Q: What does PBEsol give for the band of the symmetric Mo-C stretch of CH3 bonded to three Mo (one mode per cell) at the reacting site before the step Me* + H* → CH4 (earlier: CH4 dissociates at a bond to H) on pristine Mo(110) slab (in-plane cell area of 1.1 nm²) (remark: such values missed their lab check in r2SCAN+rVV10)?
A: The harmonic frequency ω is 406 1/cm.

Q: What does rev-vdW-DF2 give for the band of the scissor of NH2 bonded to Al (the higher in wavenumber of 2 such; 2 modes per cell) at the reacting site after the step N-H* + N-Hf(NH2)3* → (N)2Hf(NH2)2* + NH3 (earlier: HfCl4 binds at N-H and loses Cl as HCl, then NH3 replaces the grafted group's Cl with NH2, releasing HCl (three times)) on AlN(10-10) surface with each top-layer Al capped by one NH2 and each top-layer N by one H (in-plane cell area of 0.9 nm²) (remark: the product may have lower forms)?
A: The intensity-weighted band center in the harmonic approximation is 1525 1/cm.

Task: estimate the PBEsol result for F on S's site next to N on S's site in 2H-MoS2 (space group P63/mmc) (2H polytype, at the measured lattice, charge 0, C3v symmetry, local vibrational mode: the 3rd highest of 3, mostly of atoms other than the defect's N and F, in a phonon gap) (remark: its lab check passed, but had no case like this).
Answer: harmonic frequency ω 249 1/cm

Task: estimate the PBEsol result for the band of the Ru-O stretch of O bonded to three Ru and Si (one mode per cell) at the reacting site after the step SiMe3(NMe2) → SiMe3* + NMe2* on Ru(0001), with a quarter layer of O in hcp hollows (2×2) (1.0 nm² cell) (remark: such values missed their lab check in r2SCAN+rVV10; the product may have lower forms).
Answer: harmonic frequency ω 336 1/cm

Task: estimate the r2SCAN result for the P_In–H_i complex in InP (charge +1, C3v symmetry, local vibrational mode: the 2nd highest of 9 found about its light atoms, a bend or wag of H across its bond to P, 2-fold degenerate) (remark: further local modes may be missing).
Answer: harmonic frequency ω 745 1/cm, harmonic wavenumber for a supercell of 64 lattice sites with single-k-point sampling 731 1/cm and harmonic vibrational frequency of the deuterated defect (H → D) 534 1/cm

Q: What does PBEsol give for the band of the Si-H stretch of SiH bonded to three Si (one mode per cell) beside the reacting site before the step Si2H6(g) → SiH3* + SiH3* (at two bonded surface atoms (bare Si and bare Ge)) on otherwise H-covered Si(110) (1.3 nm² cell)?
A: The harmonic frequency ω is 2080 1/cm.

Task: estimate the PBEsol result for the band of the twist of SiH2 bonded to C and Ge (mixed with the rock of CH3 bonded to Si; one mode per cell) at the reacting site after the step SiH3CH3(g) → SiH2CH3* + H* (at the two atoms of one dimer (bare Ge and bare Ge)) on pristine Ge(001)(2×1) (in-plane cell area of 2.6 nm²) (remark: the product may have lower forms).
Answer: harmonic frequency ω 568 1/cm

Q: What does PBEsol give for the band of the O-H stretch of hydrogen-bonded OH bonded to Si (the highest in wavenumber of 3 such; 3 modes per cell) at the reacting site after the step O-H* + HfCl4 → O-HfCl3* + HCl on 4H-SiC(0001), with one OH on each top Si atom (1.0 nm² cell) (remark: an idealized termination; the product may have lower forms)?
A: The intensity-weighted band center in the harmonic approximation is 3473 1/cm.

Q: What does RPBE at r2SCAN's lattice give for C on O's site next to Si on Hf's site in HfO2 (space group Pca21) (charge -2, at a 4-fold site of O, C1 symmetry, local vibrational mode: the highest of 2, mainly a stretch of Si-C) (remark: its lab check passed, but had no case like this)?
A: The harmonic frequency ω is 861 1/cm.

Q: What does rev-vdW-DF2 give for the band of the O-H stretch of OH bonded to Ga (one mode per cell) at the reacting site before the step O-Si(SiCl3)Cl2* + H2O → O-Si(SiCl3)Cl(OH)* + HCl (earlier: Si2Cl6 binds at O-H and loses Cl as HCl; SiCl3 = trichlorosilyl) on amorphous InGaZnO4 with 6.9 OH/nm² (in-plane cell area of 1.2 nm²) (remark: such values missed their lab check in r2SCAN+rVV10; one small patch, and a learned potential made the glass)?
A: The harmonic frequency ω is 3660 1/cm.

Q: What does PBEsol at r2SCAN's lattice give for the B_Ga–V_As complex in GaAs (charge +1, Cs symmetry, local vibrational mode: the 2nd highest of 3)?
A: The harmonic wavenumber for a supercell of 64 lattice sites with single-k-point sampling is 611 1/cm.

Task: estimate the r2SCAN+rVV10 result for the band of the N-C stretch of CH2 bonded to C and N (mixed with the N-C stretch of CH3 bonded to N; one mode per cell) at the reacting site before the step O-Hf(NEtMe)(OH)2* + H2O → O-Hf(OH)3* + HNEtMe (earlier: Hf(NEtMe)4 binds at O-H and loses NEtMe as HNEtMe, then H2O replaces the grafted group's NEtMe with OH, releasing HNEtMe (twice)) on hydroxylated α-cristobalite SiO2(101) (single silanols, 4.9 OH/nm²) (in-plane cell area of 1.6 nm²) (remark: such values missed their lab check in r2SCAN+rVV10).
Answer: harmonic frequency ω 1168 1/cm

Task: estimate the r2SCAN+rVV10 result for the band of the antisymmetric N-H stretch of hydrogen-bonded NH2 bonded to Si (one mode per cell) at the reacting site after the step N-H* + RuCp2 → N-Ru(C5H5)* + CpH on β-Si3N4(0001) with 6.0 NH2 and 6.0 NH per nm² (1.5 nm² cell) (remark: such values missed their lab check in r2SCAN+rVV10; the product may have lower forms).
Answer: harmonic frequency ω 3569 1/cm and harmonic vibrational frequency upon H-to-D isotopic substitution 2629 1/cm

Q: What does HSE06 at r2SCAN's lattice give for the Ga_Zr–N_O complex in baddeleyite (ZrO2) (charge +4, at a 3-fold site of O, C1 symmetry, local vibrational mode: the 3rd highest of 3) (remark: its lab check passed, but had no case like this; the structure may be metastable in r2SCAN; may lie within the host's longitudinal optical band)?
A: The harmonic frequency ω is 864 1/cm.

Q: What does PBEsol give for the band of the Rh-N stretch of NH2 bonded to N and Rh (mixed with the skeletal bend at NH bonded to N and two Rh; one mode per cell) at the reacting site after the step N2H4 → NHNH2* + H* (N2H4 dissociates at a bond to H) on bare Rh(111) (1.0 nm² cell) (remark: such values missed their lab check in r2SCAN+rVV10; the product may have lower forms)?
A: The harmonic frequency ω is 423 1/cm.

Q: What does PBEsol at r2SCAN's lattice give for Ge on Y's site next to Si on Y's site in cubic Y2O3 (space group Ia-3) (charge -2, C1 symmetry, local vibrational mode: the highest of 3, mainly a stretch of O-Si) (remark: its lab check passed, but had no case like this)?
A: The harmonic frequency ω is 820 1/cm.

Q: What does r2SCAN give for the C_O–Li_Ga complex in monoclinic Ga2O3 (charge +2, at a 6-fold site of Ga, 3-fold site of O and a 4-fold site of O, C1 symmetry, local vibrational mode: the 2nd highest of 3, mainly a stretch of O-C) (remark: its lab check passed, but had no case like this; the structure may be metastable in r2SCAN)?
A: The harmonic frequency ω is 1282 1/cm, the harmonic frequency with ¹³C substituted for ¹²C at the defect C atom is 1252 1/cm and the harmonic frequency ω with an O atom 1.30 Å away from the defect's C labeled as ¹⁸O instead of ¹⁶O is 1260 1/cm.

Task: estimate the RPBE at r2SCAN's lattice result for the Fe_Ga–N_i complex in GaN (charge 0, Cs symmetry, local vibrational mode: the 2nd highest of 4, mainly a stretch of Fe-N).
Answer: harmonic frequency ω 850 1/cm

Q: What does r2SCAN+rVV10 give for the band of the antisymmetric deformation of CH3 bonded to N (mixed with the umbrella of CH3 bonded to N; 15 modes per cell) at the reacting site after the step Hf(NMe2)4 → Hf(NMe2)3* + NMe2* on pristine Al(111) slab (in-plane cell area of 1.1 nm²) (remark: such values missed their lab check in r2SCAN+rVV10; the product may have lower forms)?
A: The intensity-weighted band center in the harmonic approximation is 1482 1/cm and the harmonic vibrational frequency upon H-to-D isotopic substitution is 1065 1/cm.

Q: What does PBEsol at r2SCAN's lattice give for Mg on Hf's site next to N on O's site in HfZrO4 (space group Pc) (polar orthorhombic phase, Hf and Zr in alternate (001) planes, charge +2, at a 3-fold site of O, C1 symmetry, local vibrational mode: the highest of 2) (remark: its lab check passed, but had no case like this)?
A: The harmonic frequency ω is 1120 1/cm.

Q: What does rev-vdW-DF2 give for the band of the symmetric C-H stretch of CH3 bonded to N (2 modes per cell) at the reacting site after the step SiMe2(NMe2)2 → SiMe2(NMe2)* + NMe2* on bare α-Al2O3(0001) (1.4 nm² cell) (remark: such values missed their lab check in r2SCAN+rVV10; other bonds also changed, which the equation doesn't show; the product may have lower forms)?
A: The intensity-weighted band center in the harmonic approximation is 2929 1/cm.

Q: What does HSE06 at r2SCAN's lattice give for the F_O–H_i complex in alpha-SnO (space group P4/nmm) (charge +2, C1 symmetry, local vibrational mode: the 3rd highest of 3, a bend or wag of H across its bond to O)?
A: The harmonic wavenumber for a supercell of 72 lattice sites with single-k-point sampling is 826 1/cm.

Q: What does rev-vdW-DF2 give for the band of the scissor of CH2 bonded to C and Ir (mixed with the antisymmetric deformation of CH3 bonded to C; one mode per cell) at the reacting site before the step Et* + H* → C2H6 (earlier: C2H6 dissociates at a bond to H) on pristine Ir(111) slab (in-plane cell area of 1.0 nm²) (remark: such values missed their lab check in r2SCAN+rVV10)?
A: The harmonic frequency ω is 1385 1/cm.

Q: What does PBEsol give for the band of the torsion of CH3 bonded to N (the higher in wavenumber of 2 such; 3 modes per cell) at the reacting site after the step C-H* + Hf(NMe2)4 → C-Hf(NMe2)3* + HNMe2 on diamond (111) face with all top-layer carbon atoms singly terminated by hydrogen (in-plane cell area of 0.9 nm²) (remark: the product may have lower forms)?
A: The intensity-weighted band center in the harmonic approximation is 338 1/cm.

Task: estimate the r2SCAN+rVV10 result for the band of the S-H stretch of hydrogen-bonded SH2 bonded to Zn (the higher in wavenumber of 2 such; one mode per cell) at the reacting site before the step S-H* + HfCl4 → S-HfCl3* + HCl on zinc-blende ZnS(110) with 1 ML of H2S (one per surface Zn), one-third dissociated into SH and H (in-plane cell area of 1.2 nm²).
Answer: harmonic frequency ω 2259 1/cm and harmonic vibrational frequency upon H-to-D isotopic substitution 1624 1/cm

Task: estimate the HSE06 at r2SCAN's lattice result for Na on In's site in bixbyite In2O3 (space group Ia-3) (charge 0, C2 symmetry, local vibrational mode: the only one, mainly a stretch of O-O) (remark: its lab check passed, but had no case like this).
Answer: harmonic frequency ω 901 1/cm

Task: estimate the r2SCAN result for the N_O–Si_La complex in hexagonal La2O3 (charge +3, at a 4-fold site of O, C1 symmetry, local vibrational mode: the 5th highest of 5, shared by the defect's N and Si) (remark: its lab check passed, but had no case like this).
Answer: harmonic frequency ω 702 1/cm, harmonic frequency ω with nitrogen-15 substituted for the defect's nitrogen-14 atom 688 1/cm and harmonic frequency with the defect's ²⁸Si replaced by ³⁰Si 697 1/cm

Task: estimate the r2SCAN result for the Al_Zn–H_i complex in ZnTe (charge 0, C3v symmetry, local vibrational mode: the 2nd highest of 3, a bend or wag of H across its bond to Al, 2-fold degenerate).
Answer: harmonic frequency ω 717 1/cm, harmonic wavenumber for a supercell of 64 lattice sites with single-k-point sampling 726 1/cm and harmonic vibrational frequency of the deuterated defect (H → D) 510 1/cm

Q: What does RPBE give for the Cl_Se–O_Se complex in 2H-WSe2 (2H polytype, at the measured lattice, charge 0, Cs symmetry, local vibrational mode: the 3rd highest of 4)?
A: The harmonic wavenumber for a supercell of 72 lattice sites with single-k-point sampling is 474 1/cm.

Task: estimate the r2SCAN result for interstitial F next to interstitial O in zinc-blende SiGe (space group F-43m) (an ordered alloy, charge +1, Cs symmetry, local vibrational mode: the 5th highest of 5, in a phonon gap) (remark: its lab check passed, but had no case like this).
Answer: harmonic frequency ω 271 1/cm, harmonic wavenumber after ¹⁶O → ¹⁸O isotopic substitution of the defect's oxygen 267 1/cm and harmonic vibrational frequency with silicon-30 substituted for silicon-28 at a site 1.61 Å from the defect's oxygen atom 269 1/cm